DFT results

## TiY₂N₃ (space group No. 71)
PBEsol results
net spin moment: 0.00 μ_B/atom